Calculated properties

Q: What does HISS give for HgCdSTe [R3m, no. 160] (-1.2% equibiaxial strain in (101̄0))?
A: The calculated E_g is 0.22 eV.

Task: estimate the PBEsol+DMFT result for BiTiSe₂ [P6̄m2, no. 187].
Answer: calculated E_g 0.00 eV

Task: estimate the r2SCAN+rVV10 result for Al₃Os₂Ca [P4/mmm, no. 123].
Answer: calculated E_g 0.00 eV

Q: What does LDA give for SrMgPdSi2 [I-4m2]?
A: The calculated E_g is 0.00 eV.

Task: estimate the r²SCAN result for cotunnite-type SrH2 [Pnma].
Answer: calculated E_g 3.63 eV

Q: What does revTPSS give for NaGeAs [P6₃mc, no. 186] (with the lattice vectors of NaGeP)?
A: The calculated E_g is 0.50 eV.

Task: estimate the HSE12s result for Ag₂CdZr [I4̄m2, no. 119].
Answer: calculated E_g 0.00 eV

Task: estimate the rev-vdW-DF2 result for Sb₂Ga₃BP₆ [Pmm2, no. 25].
Answer: calculated E_g 0.00 eV

Task: estimate the DD-RSH-CAM result for cadmoselite (CdSe) (-1.5% biaxial strain parallel to (112̄0), zero out-of-plane strain).
Answer: calculated E_g 1.82 eV
In the lab, unstrained CdSe (hexagonal, P63mc) shows a band gap of 1.8 eV.

Task: estimate the HSEsol result for V₃ZrN₄ [I4/mmm, no. 139].
Answer: calculated E_g 0.00 eV

Task: estimate the B1WC result for Ge₂S₃Se [Pm, no. 6] (-1% equibiaxial strain in (100)).
Answer: calculated E_g 0.92 eV

Q: What does r²SCAN give for Ca₆S₅Se [C2/m, no. 12] (uniaxially strained by -1% along [100])?
A: The calculated E_g is 2.67 eV.